{"formula": "cubic Sc2Pd6B", "sg": "Fm-3m", "xc": "PET-MAD-S 1.6 (machine-learned potential)", "bulk modulus [GPa]": 133}